F-covered monoclinic HfO2(-111), 18.3 F atoms/nm², reaction Hf* + F* + Hdmae(g) → Hf(dmae)* + HF(g) (dmae = 2-dimethylaminoethoxide) at a top Hf atom (originally bonded to 6 F; already out on the surface, 6.3 Å from its lattice site), in a rebuilt form of the surface, 1.31 nm² cell / RPBE//r²SCAN+rVV10 (remark: not checked against measurements; the surface has many rebuilt forms, and lower ones may exist; the surface is metastable, as it has a lower form) / ligand uptake energy (negative = exothermic): 1.34 eV
β-ZrF4(100), reaction Zr(acnac)2* + F* + Hacnac(g) → Zr(acnac)3* + HF(g) (acnac = 4-iminopent-2-en-2-olate) at a top Zr atom (originally bonded to 6 F), 1.54 nm² cell / RPBE//r²SCAN+rVV10 (remark: not checked against measurements; a state may be metastable; crowded by its periodic images) / ligand uptake energy (negative = exothermic): 2.11 eV